Calculated properties

| compound | symmetry | functional | formation energy per atom [eV atom⁻¹] | measured |
|---|---|---|---|---|
| tetragonal Y3Ru2Hg | P4/mmm | r2SCAN meta-GGA | -0.45 | - |
| monoclinic Er2Co3Ge5 | C2/c | r2SCAN meta-GGA | -0.53 | - |
| tetragonal La8RuIr5 | I-4 | r2SCAN meta-GGA | -0.66 | - |
| InTaS2 | P63/mmc | r2SCAN meta-GGA | -1.00 | - |
| orthorhombic Sc6Pd5Zn | Cmmm | r2SCAN meta-GGA | -0.82 | - |
| monoclinic Ge(SO4)2 | C2/m | r²SCAN+rVV10 | -1.35 | - |
| cubic Ca4Pt7Ge6 | Im-3m | r2SCAN meta-GGA | -0.89 | - |
| orthorhombic In2S3 | Fddd | r2SCAN meta-GGA | -0.73 | In2S3 (I41/amd): formation enthalpy = -355.6 kJ/mol (298 K) |